monoclinic nickel metaborate (NiB₂O₄) (C2/c) by hybrid DFT (HSE06) => calculated band gap 5.34 eV
monoclinic Ba₂ScNpS₆ (P2₁/c) by hybrid DFT (HSE06) => calculated band gap 1.50 eV
trigonal Ba₂(BO₃)I (P3̄m1) by hybrid DFT (HSE06) => calculated band gap 5.22 eV
monoclinic Cs₂Pu₂HfSe₆ (C2/m) by r2SCAN+rVV10 => calculated band gap 0.56 eV
tetragonal CdBeS₂ (P4̄m2) by hybrid DFT (HSE06) => calculated band gap 3.23 eV
orthorhombic KBa₂BiO₅ (Immm) by hybrid DFT (HSE06) => calculated band gap 2.95 eV
Ag8InSn2 (C2/m) by DFT (r2SCAN) => calculated band gap 0.00 eV
monoclinic GdSCl (P2₁/c) by hybrid DFT (HSE06) => calculated band gap 3.68 eV
hexagonal La₃AgSnSe₇ (P6₃) by hybrid DFT (HSE06) => calculated band gap 2.22 eV
monoclinic CsK₅F₆ (C2/m) by DFT (r2SCAN) => calculated band gap 6.62 eV
Ba4Bi3F17 (P1) by hybrid DFT (HSE06) => calculated band gap 6.47 eV
monoclinic ordered Hf₀.₅Zr₀.₅Se₂ (C2/m) by hybrid DFT (HSE06) => calculated band gap 0.93 eV